Computed values

crystal  space group  method  reflectance (450 nm) [%]  reflectance (550 nm) [%]  reflectance (633 nm) [%]  reflectance (650 nm) [%]
Sc2MgAl5  Amm2  DFT-r2SCAN  58  60  60  60
CuNi3Sr2As4  #115  DFT-r2SCAN  25  32  55  58
Ta2Nb2In  C2/m  DFT-r2SCAN  53  56  58  58
AlNb2Zr  #63  DFT-r2SCAN  51  55  59  59
RhRuSrP2  #119  DFT-r2SCAN  40  43  46  47
HgCaSi  #63  DFT-r2SCAN  47  43  46  46
Cu2GeSe4  #121  DFT-r2SCAN  17  18  10  8
Sn2Pt3Pd3  #47  DFT-r2SCAN  62  64  66  66
MnNb2Ta2  #139  DFT-r2SCAN  57  59  61  62
Zr4CSb2N  P-3m1  DFT-r2SCAN  48  48  54  55
Al2RhTi3N  #227  DFT-r2SCAN  46  48  55  56
Al18W2Mg3  #227  DFT-r2SCAN  67  66  67  67
Y3Mg7Ir4  C2/m  DFT-r2SCAN  56  59  60  61
CuNi3FeLa  #187  DFT-r2SCAN  58  60  64  64
Cu2Ni3Ti2  #12  DFT-r2SCAN  55  58  56  56
HfZr12Bi3  Pmmm  DFT-r2SCAN  50  58  59  59
Ga3Cu2Zr2  #63  DFT-r2SCAN  47  51  55  55
CdAg3Na2  #166  DFT-r2SCAN  82  86  86  86
Zn2Nd  #74  DFT-r2SCAN  47  53  57  57
AgPdIrLa2  #129  DFT-r2SCAN  49  49  52  52
Y10Ge3Bi3  P-62m  DFT-r2SCAN  44  40  46  46
AgCuLaCa  #216  DFT-r2SCAN  40  49  36  40
PdPtGa  Pnma  DFT-r2SCAN  52  59  61  61
Al2Pt2Sc  #11  DFT-r2SCAN  45  51  53  54